{"formula": "Pt2BiSb", "sg": "P-6m2, No. 187", "xc": "r2SCAN meta-GGA", "ρel-ph (T = 300 K, lowest-resistivity direction) [μΩ-cm]": 14.79, "ratio of the resistivity along the least conductive direction to that along the most conductive": 1.41, "electrical resistivity due to phonon scattering at 77 K, calculated with Ziman's formula and the r2SCAN functional [μΩ-cm]": 3.64, "r2SCAN relative temperature coefficient of the electron-phonon resistivity, d(ln ρ)/dT, at 300 K [% per K]": 0.34, "r2SCAN Drude scattering time τ at 300 K [fs]": 6.4, "plasma energy ħω_p (r2SCAN) [eV]": 6.83}
{"formula": "TaC", "sg": "P6_3/mmc, No. 194", "xc": "DFT (PBEsol)", "ρel-ph (T = 300 K, lowest-resistivity direction) [μΩ-cm]": 12.16, "ratio of the resistivity along the least conductive direction to that along the most conductive": 3.20, "resistivity of a square wire of width 8 nm at 300 K [μΩ-cm]": 17.2}
{"formula": "Na2Tl", "sg": "Cmcm, No. 63", "xc": "DFT (PBEsol)", "ρel-ph (T = 300 K, lowest-resistivity direction) [μΩ-cm]": 24.55, "ratio of the resistivity along the least conductive direction to that along the most conductive": 2.70, "electron-phonon resistivity at 77 K in the Ziman approximation [μΩ-cm]": 8.34, "temperature coefficient of resistivity (TCR) due to electron-phonon scattering at 300 K [% per K]": 0.34, "Drude relaxation time at 300 K [fs]": 7.6, "ħω_p (PBEsol) [eV]": 4.28}
{"formula": "C11b Ti2Pd", "xc": "DFT (PBEsol)", "ρel-ph (T = 300 K, lowest-resistivity direction) [μΩ-cm]": 13.92, "ratio of the resistivity along the least conductive direction to that along the most conductive": 1.30, "electron-phonon resistivity at 77 K in the Ziman approximation [μΩ-cm]": 2.31, "temperature coefficient of resistivity (TCR) due to electron-phonon scattering at 300 K [% per K]": 0.37, "Drude relaxation time at 300 K [fs]": 15.6, "ħω_p (PBEsol) [eV]": 4.56}
{"formula": "Ta2N", "sg": "P-3m1, No. 164", "xc": "DFT (PBEsol)", "ρel-ph (T = 300 K, lowest-resistivity direction) [μΩ-cm]": 10.90, "ratio of the resistivity along the least conductive direction to that along the most conductive": 1.59, "resistivity of a square wire of width 8 nm at 300 K [μΩ-cm]": 21.4}
{"formula": "Li4TiB4", "sg": "P-3m1, No. 164", "xc": "DFT (PBEsol)", "ρel-ph (T = 300 K, lowest-resistivity direction) [μΩ-cm]": 10.19, "ratio of the resistivity along the least conductive direction to that along the most conductive": 2.48, "electron-phonon resistivity at 77 K in the Ziman approximation [μΩ-cm]": 0.99, "temperature coefficient of resistivity (TCR) due to electron-phonon scattering at 300 K [% per K]": 0.45, "Drude relaxation time at 300 K [fs]": 20.1, "ħω_p (PBEsol) [eV]": 4.37}
{"formula": "MgAg4", "sg": "I4/m, No. 87", "xc": "DFT (PBEsol)", "ρel-ph (T = 300 K, lowest-resistivity direction) [μΩ-cm]": 2.75, "ratio of the resistivity along the least conductive direction to that along the most conductive": 1.04, "resistivity of a square wire of width 8 nm at 300 K [μΩ-cm]": 12.9}
{"formula": "Hf2B2Bi", "sg": "P-6m2, No. 187", "xc": "DFT (PBEsol)", "ρel-ph (T = 300 K, lowest-resistivity direction) [μΩ-cm]": 14.21, "ratio of the resistivity along the least conductive direction to that along the most conductive": 2.88, "resistivity of a square wire of width 8 nm at 300 K [μΩ-cm]": 23.6}
{"formula": "BaPtAs", "sg": "P6_3/mmc, No. 194", "xc": "DFT (PBEsol)", "ρel-ph (T = 300 K, lowest-resistivity direction) [μΩ-cm]": 49.18, "ratio of the resistivity along the least conductive direction to that along the most conductive": 13.54, "electron-phonon resistivity at 77 K in the Ziman approximation [μΩ-cm]": 15.69, "temperature coefficient of resistivity (TCR) due to electron-phonon scattering at 300 K [% per K]": 0.34, "Drude relaxation time at 300 K [fs]": 3.5, "ħω_p (PBEsol) [eV]": 4.43}
{"formula": "Zr2CCl2", "sg": "P-3m1, No. 164", "xc": "DFT (PBEsol)", "ρel-ph (T = 300 K, lowest-resistivity direction) [μΩ-cm]": 36.15, "ratio of the resistivity along the least conductive direction to that along the most conductive": 340.02, "electron-phonon resistivity at 77 K in the Ziman approximation [μΩ-cm]": 5.46, "temperature coefficient of resistivity (TCR) due to electron-phonon scattering at 300 K [% per K]": 0.41, "Drude relaxation time at 300 K [fs]": 10.6, "ħω_p (PBEsol) [eV]": 2.92}
{"formula": "Sr4GaGe3", "sg": "Pmm2, No. 25", "xc": "r2SCAN meta-GGA", "ρel-ph (T = 300 K, lowest-resistivity direction) [μΩ-cm]": 30.71, "ratio of the resistivity along the least conductive direction to that along the most conductive": 30.56, "electrical resistivity due to phonon scattering at 77 K, calculated with Ziman's formula and the r2SCAN functional [μΩ-cm]": 9.70, "r2SCAN relative temperature coefficient of the electron-phonon resistivity, d(ln ρ)/dT, at 300 K [% per K]": 0.35, "r2SCAN Drude scattering time τ at 300 K [fs]": 18.9, "plasma energy ħω_p (r2SCAN) [eV]": 2.22}
{"formula": "ThB6", "sg": "Pm-3m, No. 221", "xc": "DFT (PBEsol)", "ρel-ph (T = 300 K, lowest-resistivity direction) [μΩ-cm]": 5.76, "ratio of the resistivity along the least conductive direction to that along the most conductive": 1.00, "electron-phonon resistivity at 77 K in the Ziman approximation [μΩ-cm]": 0.76, "temperature coefficient of resistivity (TCR) due to electron-phonon scattering at 300 K [% per K]": 0.48, "Drude relaxation time at 300 K [fs]": 19.9, "ħω_p (PBEsol) [eV]": 6.53}
{"formula": "LiMgGa2", "sg": "P4/mmm, No. 123", "xc": "DFT (PBEsol)", "ρel-ph (T = 300 K, lowest-resistivity direction) [μΩ-cm]": 6.98, "ratio of the resistivity along the least conductive direction to that along the most conductive": 1.16, "electron-phonon resistivity at 77 K in the Ziman approximation [μΩ-cm]": 1.28, "temperature coefficient of resistivity (TCR) due to electron-phonon scattering at 300 K [% per K]": 0.36, "Drude relaxation time at 300 K [fs]": 8.8, "ħω_p (PBEsol) [eV]": 8.72}
{"formula": "Sr2Pt2Be", "sg": "Immm, No. 71", "xc": "DFT (PBEsol)", "ρel-ph (T = 300 K, lowest-resistivity direction) [μΩ-cm]": 11.17, "ratio of the resistivity along the least conductive direction to that along the most conductive": 2.31, "electron-phonon resistivity at 77 K in the Ziman approximation [μΩ-cm]": 2.70, "temperature coefficient of resistivity (TCR) due to electron-phonon scattering at 300 K [% per K]": 0.37, "Drude relaxation time at 300 K [fs]": 14.4, "ħω_p (PBEsol) [eV]": 4.70}
{"formula": "HfZr2N3", "sg": "I4/mmm, No. 139", "xc": "DFT (PBEsol)", "ρel-ph (T = 300 K, lowest-resistivity direction) [μΩ-cm]": 11.88, "ratio of the resistivity along the least conductive direction to that along the most conductive": 1.50, "resistivity of a square wire of width 8 nm at 300 K [μΩ-cm]": 20.0}
{"formula": "YbNiAl4", "sg": "Cmcm, No. 63", "xc": "DFT (PBEsol)", "ρel-ph (T = 300 K, lowest-resistivity direction) [μΩ-cm]": 6.51, "ratio of the resistivity along the least conductive direction to that along the most conductive": 3.59, "electron-phonon resistivity at 77 K in the Ziman approximation [μΩ-cm]": 1.45, "temperature coefficient of resistivity (TCR) due to electron-phonon scattering at 300 K [% per K]": 0.379, "Drude relaxation time at 300 K [fs]": 30.4, "ħω_p (PBEsol) [eV]": 3.84}
{"formula": "Zr4RhCu", "sg": "I422, No. 97", "xc": "DFT (PBEsol)", "ρel-ph (T = 300 K, lowest-resistivity direction) [μΩ-cm]": 86.71, "ratio of the resistivity along the least conductive direction to that along the most conductive": 1.29, "electron-phonon resistivity at 77 K in the Ziman approximation [μΩ-cm]": 18.71, "temperature coefficient of resistivity (TCR) due to electron-phonon scattering at 300 K [% per K]": 0.351, "Drude relaxation time at 300 K [fs]": 5.0, "ħω_p (PBEsol) [eV]": 3.11}
{"formula": "ThB2", "sg": "P6/mmm, No. 191", "xc": "DFT (PBEsol)", "ρel-ph (T = 300 K, lowest-resistivity direction) [μΩ-cm]": 10.42, "ratio of the resistivity along the least conductive direction to that along the most conductive": 1.22, "electron-phonon resistivity at 77 K in the Ziman approximation [μΩ-cm]": 1.23, "temperature coefficient of resistivity (TCR) due to electron-phonon scattering at 300 K [% per K]": 0.46, "Drude relaxation time at 300 K [fs]": 17.5, "ħω_p (PBEsol) [eV]": 4.87}
{"formula": "Y2CI", "sg": "P6_3/mmc, No. 194", "xc": "DFT (PBEsol)", "ρel-ph (T = 300 K, lowest-resistivity direction) [μΩ-cm]": 33.73, "ratio of the resistivity along the least conductive direction to that along the most conductive": 3.17, "electron-phonon resistivity at 77 K in the Ziman approximation [μΩ-cm]": 5.25, "temperature coefficient of resistivity (TCR) due to electron-phonon scattering at 300 K [% per K]": 0.40, "Drude relaxation time at 300 K [fs]": 12.5, "ħω_p (PBEsol) [eV]": 3.00}
{"formula": "CsCl-type HfOs", "xc": "DFT (PBEsol)", "ρel-ph (T = 300 K, lowest-resistivity direction) [μΩ-cm]": 3.67, "ratio of the resistivity along the least conductive direction to that along the most conductive": 1.00, "electron-phonon resistivity at 77 K in the Ziman approximation [μΩ-cm]": 0.54, "temperature coefficient of resistivity (TCR) due to electron-phonon scattering at 300 K [% per K]": 0.36, "Drude relaxation time at 300 K [fs]": 65.0, "ħω_p (PBEsol) [eV]": 4.53}
{"formula": "LiAg3", "sg": "Pm-3m", "xc": "DFT (PBEsol)", "ρel-ph (T = 300 K, lowest-resistivity direction) [μΩ-cm]": 3.12, "ratio of the resistivity along the least conductive direction to that along the most conductive": 1.00, "electron-phonon resistivity at 77 K in the Ziman approximation [μΩ-cm]": 0.54, "temperature coefficient of resistivity (TCR) due to electron-phonon scattering at 300 K [% per K]": 0.36, "Drude relaxation time at 300 K [fs]": 24.7, "ħω_p (PBEsol) [eV]": 7.96}
{"formula": "ThPd3", "sg": "Pm-3m, No. 221", "xc": "DFT (PBEsol)", "ρel-ph (T = 300 K, lowest-resistivity direction) [μΩ-cm]": 22.64, "ratio of the resistivity along the least conductive direction to that along the most conductive": 1.00, "electron-phonon resistivity at 77 K in the Ziman approximation [μΩ-cm]": 4.90, "temperature coefficient of resistivity (TCR) due to electron-phonon scattering at 300 K [% per K]": 0.34, "Drude relaxation time at 300 K [fs]": 63.6, "ħω_p (PBEsol) [eV]": 1.84}
{"formula": "LiPt2Be", "sg": "Fm-3m, No. 225", "xc": "DFT (PBEsol)", "ρel-ph (T = 300 K, lowest-resistivity direction) [μΩ-cm]": 2.53, "ratio of the resistivity along the least conductive direction to that along the most conductive": 1.00, "electron-phonon resistivity at 77 K in the Ziman approximation [μΩ-cm]": 0.36, "temperature coefficient of resistivity (TCR) due to electron-phonon scattering at 300 K [% per K]": 0.399, "Drude relaxation time at 300 K [fs]": 32.9, "ħω_p (PBEsol) [eV]": 7.68}
{"formula": "YPd2BeSi", "sg": "I4mm", "xc": "DFT (PBEsol)", "ρel-ph (T = 300 K, lowest-resistivity direction) [μΩ-cm]": 20.66, "ratio of the resistivity along the least conductive direction to that along the most conductive": 1.59, "electron-phonon resistivity at 77 K in the Ziman approximation [μΩ-cm]": 3.82, "temperature coefficient of resistivity (TCR) due to electron-phonon scattering at 300 K [% per K]": 0.385, "Drude relaxation time at 300 K [fs]": 10.4, "ħω_p (PBEsol) [eV]": 4.15}